Computed values

Formula	Symmetry	System	Method	Result
U2Ir2Sn	P4/mbm	-	DFT-LDA	electronic density of states near the Fermi level (within about 0.2 eV) 2.191 states/eV per atom; spin polarisation near the Fermi level 57.85 %; highest spin moment of any atom 0.809 μB
Pt5Ag	P4/mmm	-	WC	electronic density of states near the Fermi level (within about 0.2 eV) 1.464 states/eV per atom
TaCo4Si5	P4/mmm	-	r2SCAN meta-GGA	electronic density of states near the Fermi level (within about 0.2 eV) 0.574 states/eV per atom; VRH shear modulus G 50.58 GPa; E_VRH 141.4 GPa; single-crystal elastic constant C11 285.6 GPa; single-crystal elastic constant C12 219.4 GPa; single-crystal elastic constant C13 176.4 GPa
SeTeZr	No. 11	at 4 GPa	HSE06+D3(BJ)	electronic density of states near the Fermi level (within about 0.2 eV) 0.102 states/eV per atom